First-principles data

## p(2×2) asymmetric-dimer reconstruction of clean Si(100), surface Si atom (bonded to 3 Si, and to O of the adsorbate; 0.3 Å below the adsorbate-free surface's top heavy atom) beside reacted WOCl4 (split into Cl2OW (on Si) and 2 × Cl (on Si)), surface coverage 0.85 nm⁻²
r²SCAN+rVV10 results
remark: other products may be lower
minimum Si–Si bond length: 2.35 Å
length of the longest silicon–silicon bond: 2.55 Å
Si(surface)-O(adsorbate) bond distance: 1.72 Å

## wurtzite AlN [P63mc], N on Al's site, charge -3, spin 1/2, about C1 symmetry, nucleus: Al with 5 N at 1.83 to 2.17 Å, 1.97 Å from the atom with the most spin
r²SCAN on HSE06 geometries results
²⁷Al nuclear quadrupole coupling constant (NQCC): -7.44 MHz
spin density integrated over the atom's Voronoi cell: -0.001 electrons

## bare Mo(110), MoCl5 adsorbed on a full inhibitor layer of benzenethiol (bound by PhSH → C6H5* + S* + ½ H2; 2.0 per nm²), 1.54 nm² cell
transition-state theory on optB88-vdW//r²SCAN+rVV10 results
remark: not checked against measurements; with estimated vibrations
activation energy for molecular desorption from the Arrhenius equation at 400 °C: 2.30 eV
log10 of the molecular desorption rate constant in s⁻¹ at 250 °C: -4.1
log10 of the molecular desorption rate constant in s⁻¹ at 400 °C: 0.9
log10 of the molecular desorption rate constant in s⁻¹ at 550 °C: 4.0

## reaction AsH2(OH)(g) + e⁻ → AsH2(g) + OH⁻(g)
PBE0-D3(BJ)//ωB97X-D3(BJ) results
remark: not checked against measurements
thermodynamic threshold (T = 0 K): 1.58 eV

## β-silicon nitride, lithium interstitial (Li_i), charge state +1, free-carrier scattering neglected, directionally averaged
r²SCAN + T-matrix and Boltzmann transport results
remark: this method missed its lab check on dopants that give free carriers; the defect's scattering is probably a little low; this method makes the pure crystal's conductivity far too high; rough, as an atom is too loosely held to be harmonic
phonon thermal conductivity at 300 K and a defect density of 1 × 10¹⁷ cm⁻³: 205 W m-1 K-1
phononic thermal conductivity at 300 K with 1 × 10¹⁸ defects per cubic centimeter: 204 W m-1 K-1
lattice heat conductivity for 1 × 10¹⁹ defects per cubic centimeter at 300 K: 199 W m-1 K-1
lattice thermal conductivity at 300 K for a defect concentration of 1 × 10²⁰ cm⁻³: 173 W m-1 K-1
lattice part of the thermal conductivity at 300 K with 1 × 10²¹ defects per cm³: 104 W m-1 K-1

## (101)-oriented α-cristobalite SiO2 with a single-silanol surface concentration of 4.9 × 10¹⁴ cm⁻², C atom (in C12H30HfN3; bonded to 2 H, N and C; one of 6 alike) of the adsorbed product of the step O-H* + Hf(NEt2)4 → O-Hf(NEt2)3* + HNEt2, surface coverage 0.61 nm⁻²
HSE06 ΔSCF on r²SCAN+rVV10 geometries results
remark: not checked against measurements; the product may have lower forms
core-level C 1s binding-energy shift (relative to C bonded to 2 H, N and C in gaseous Hf(NEt2)4): -0.08 eV

## amorphous InGaZnO4 cooled from the melt at 270 K/ps, O atom (bonded to 3 In and 1 Zn; 2.61 Å from the defect) at an O vacancy (charge 0; the missing O was bonded to 1 In and 2 Ga; nearest metals Ga at 1.4 Å, Ga at 1.5 Å, In at 2.3 Å, In at 3.3 Å and In at 3.7 Å)
LAK on r²SCAN geometries results
remark: such values missed their lab check; a learned potential made the glass; includes a lasting rearrangement of the glass
C_Q(¹⁷O): -2.34 MHz

## SiHOC(CH3)(CHC(CH3)(O))(a) fragmentation to acac(a) + SiH(a) on (111)-oriented CoSi2 with a terminating layer of Si, acac: acetylacetonate
RPBE//rev-vdW-DF2 results
remark: the barrier may be too low, as DFT didn't follow the whole path
E_TS − E_IS, with the adsorbed reactant as initial state: 1.10 eV

## V_O in an W(110)/a-Al2O3/W(110) stack with 6.2 extra O atoms per nm², site in the amorphous Al2O3 film with 3 Al bonds, 7.5 Å from the electrode's outermost plane at interface 1, 8.8×10¹³ cm⁻²
r²SCAN results
remark: one site in one model
defect charge state in electronic equilibrium with the electrode: 2 e
shortest distance across the vacancy, Al-Al: 3.31 Å

## loss of one F atom from adsorbed Ti(NH3)F4 to the N/Ti-terminated TiN(100) surface, leaving Ti(NH3)F3* and F*
r²SCAN+rVV10//rev-vdW-DF2 results
remark: the same calculation in rev-vdW-DF2 missed its lab check
E_TS − E_IS, with the adsorbed reactant as initial state: 1.60 eV

## Ga2O3 (amorphous), Ga atom (bonded to 5 O; 2.51 Å from the defect) at interstitial H (charge +1; as a hydroxyl; nearest metals Ga at 2.4 Å, Ga at 2.5 Å, Ga at 2.7 Å, Ga at 3.1 Å and Ga at 3.3 Å)
r²SCAN results
remark: not checked against measurements; a learned potential made the glass; includes a lasting rearrangement of the glass; without the cell's charged background, about 0.2 eV higher per unit of positive charge; with the core hole its sign may differ
initial-state Ga 1s binding energy relative to the average for gallium in the defect-free film: 0.29 eV
initial-state Ga 1s core-level binding energy shift relative to the same atom in the defect-free structure: 0.21 eV

## a free-standing (101) film of 6 cation layers cut from rutile (P42/mnm) SnO2, at +2% biaxial strain, bare
one-shot HSE06 on r²SCAN+rVV10 orbitals and geometries results
remark: not checked against measurements
surface energy (mean of both faces, relative to the equally strained crystal): 1.68 J/m²
energy relative to the bulk rutile (P42/mnm) phase without strain: 524.8 meV per cation
energy of the equally strained crystal that it was cut from relative to the bulk rutile (P42/mnm) phase without strain: 29.5 meV per cation

## gaseous Zn(OSiMe3), name: (trimethylsiloxo)zinc
ωB97X-D3(BJ) results
vibrational zero-point energy: 3.135 eV

## gas-phase ion-pair formation e⁻ + AlCl2(dmae) → AlCl2⁻ + dmae⁺ (rearranged) + e⁻, dmae: 2-dimethylaminoethoxo
PBE0-D3(BJ)//ωB97X-D3(BJ) results
remark: not checked against measurements
thermodynamic threshold (T = 0 K): 8.62 eV

## cubic scandium oxide, substitutional arsenic impurity at the oxygen site (AsO)
HSE results
remark: a charge may not be stable; the host's gap may be too narrow; not checked against measurements
(+3/+4) CTL above the VBM: 2.02 eV
(+3/+4) CTL below the CBM: 3.69 eV

## ZrN (zirconium nitride) [Fm-3m], free-standing (110) slab, 0.65 nm thick,, 4 monolayers
RPBE on rescaled r²SCAN geometries results
remark: functionals differ widely on its moments
g(E_F), electronic density of states per atom at the Fermi level: 0.589 states/(eV atom)